Computed values

crystal	symmetry	system	functional	remark	result
amorphous-phase Ti₅₄N₃₆O₁₀	-	generated by the melt-quench method, ionic motion neglected	LDA + Kubo-Greenwood on PBEsol geometries	the same calculation in r2SCAN missed its lab check on glasses; one sample is partly crystalline; a learned potential made the glass	residual electrical resistivity ρ_res 238 micro-ohm cm
Al₃Zr	No. 221	disorder due to antisite defects, chemical long-range order 0.00 on a scale from 0 for random to 1 for ordered, stationary atoms, mean over directions	PBEsol + Kubo-Greenwood	not checked against measurements; the lattice partly rebuilt itself on relaxing; a cell changed shape, which a film might not allow	residual (zero-temperature) resistivity 148 micro-ohm cm
W	No. 229	randomly distributed Nb_W substitutional defects, N_defects/N_sites = 12.0/100, static ions, directional average	r²SCAN + Kubo-Greenwood on PBEsol geometries	the extrapolation to zero broadening is over 20% unsure; spin-orbit coupling, which is left out, would probably raise it	residual (zero-temperature) resistivity 3.9 micro-ohm cm; residual resistivity per unit defect concentration 0.33 μΩ cm per % of sites
Al₃Sc	No. 221	randomly distributed Ru_Al substitutional defects, 4% of Al sites, equivalent to 2.9 per 100 total lattice sites, no thermal vibrations, isotropic average	PBEsol + Kubo-Greenwood	-	residual (zero-temperature) resistivity 65.1 micro-ohm cm; residual resistivity per unit defect concentration 23 μΩ cm per % of sites
amorphous-phase Ti₃₆Si₂₄N₄₀	-	generated by the melt-quench method, ionic motion neglected	LDA + Kubo-Greenwood on PBEsol geometries	the same calculation in r2SCAN missed its lab check on glasses; the true value may be far higher, owing to localization; glasses richer in Si come out far too low; quenched so fast that a real film may be bonded otherwise; not fully relaxed; a learned potential made the glass	residual electrical resistivity ρ_res 299 micro-ohm cm
Ru	P63/mmc	randomly placed Ti atoms on Ru sites, 6.2 per 100 lattice sites, atoms at rest, averaged over directions	r²SCAN + Kubo-Greenwood on PBEsol geometries	-	residual (zero-temperature) resistivity 24.3 micro-ohm cm; residual resistivity per unit defect concentration 3.9 μΩ cm per % of sites
OsSi	No. 221	disorder due to antisite defects, order parameter η = 0.75 (η = 1 ordered, η = 0 random), parallel initial spins, ions fixed, isotropic average, Mott two-current model (channel conductivities added)	LDA + Kubo-Greenwood on PBEsol geometries	not checked against measurements; the true value may be far higher, owing to localization; run without spin, though such a defect may be magnetic; spin-orbit coupling, which is left out, would probably raise it; the lattice partly rebuilt itself on relaxing; relaxed without spin	residual (zero-temperature) resistivity 287 micro-ohm cm
Cu	No. 225	randomly distributed Re_Cu substitutional defects, N_defects/N_sites = 12.0/100, static ions, directional average	PBEsol + Kubo-Greenwood	-	residual (zero-temperature) resistivity 145 micro-ohm cm; residual resistivity per unit defect concentration 12 μΩ cm per % of sites
amorphous-phase Ru₃₆Ta₅₄C₁₀	-	generated by the melt-quench method, ionic motion neglected	LDA + Kubo-Greenwood on PBEsol geometries	the same calculation in r2SCAN missed its lab check on glasses; a learned potential made the glass	residual electrical resistivity ρ_res 144 micro-ohm cm
amorphous-phase Ru₃₆Al₅₄O₁₀	-	generated by the melt-quench method, ionic motion neglected	r²SCAN + Kubo-Greenwood on PBEsol geometries	this method missed its lab check on glasses; the true value may be far higher, owing to localization; its elements have begun to separate, so it may depend on the cell's size; a learned potential made the glass	residual electrical resistivity ρ_res 346 micro-ohm cm
amorphous Ti45Si30C25	-	melt-quenched, atoms at rest	LDA + Kubo-Greenwood on PBEsol geometries	the same calculation in r2SCAN missed its lab check on glasses; some light atoms bonded to each other; a learned potential made the glass	residual electrical resistivity ρ_res 200 micro-ohm cm
CuAl₂	No. 140	randomly distributed Ag_Al substitutional defects, 9% of Al sites, equivalent to 6.2 per 100 total lattice sites, no thermal vibrations, isotropic average	LDA + Kubo-Greenwood on PBEsol geometries	-	residual (zero-temperature) resistivity 16.4 micro-ohm cm; residual resistivity per unit defect concentration 2.6 μΩ cm per % of sites